r2SCAN+rVV10 predicts that the etch step (*O)3Si(NH2) + H2O(g) → (*O)2Si(NH2)(OH) + *OH (H2O breaking the Si-O back bond) on α-cristobalite SiO2(101) with 4.9 NH2 per nm² (1.63 nm² cell) (remark: the surface is metastable, as it has a lower form) has a Si-O distance at the transition state (a bond that the reaction forms) of 1.81 Å, a O-H distance at the transition state (a bond that the reaction forms) of 1.19 Å, a scissile O–H bond length in the transition structure of 1.22 angstrom, a scissile Si–O bond length in the transition structure of 2.00 angstrom and a lower limit of the transition-state imaginary vibrational frequency of 823 1/cm.